Computed values

formula  symmetry  case  functional  remark  result
Lu3ScGe4  Cm  +2% biaxial strain in the (010) plane, other dimensions held  r2SCAN  -  DOS within ~0.2 eV of EF 0.420 states/eV per atom; average in-plane normal stress (+ tensile, − compressive) 4.179 GPa
Ta5Nb  P-3m1  -0.75% uniaxial strain along [0001]  vdW-DF3-opt1  -  DOS within ~0.2 eV of EF 1.312 states/eV per atom
C2Cl4N3P  Cmcm  -  LDA  -  calculated energy gap 3.41 eV
Ba2CdO3  I4/mmm  -  r2SCAN  -  Debye temperature derived from elastic moduli 272.7 K
Zn2Si2As3Sb  C2  -  r2SCAN  -  volume 22.8 Å3/atom
RbCoO2  P63/mmc  -  LDA+U  -  CBM effective mass 1.20 mₑ
face-centered cubic Rn  -  -  r2SCAN+D4  -  CBM effective mass 0.32 mₑ
Ag2F3  R-3c  started as R-3c  LDA (VWN)  -  DOS within ~0.2 eV of EF 0.431 states/eV per atom
Pb2MgMoO6  C2/m  -  r2SCAN  doubtful: it includes the strain energy of another functional's geometry  formation energy per atom -2.03 eV per atom
BaRhO3 (barium rhodate)  P63/mmc  -  HSE06  -  volume 14.2 Å3/atom
Mn4CuTe8  F-43m  -  PBEsol  -  C44 18.72 GPa; largest single-site spin moment (m_max) 2.939 Bohr magnetons; isotropic Poisson ratio (VRH) 0.288; longitudinal wave velocity of the polycrystalline aggregate 3.055 km/s; isotropic aggregate VS 1.667 km/s; Debye temperature derived from elastic moduli 191.9 K
InGa6As7  R3m  -  HSE06  -  calculated minimum direct band gap 0.888 eV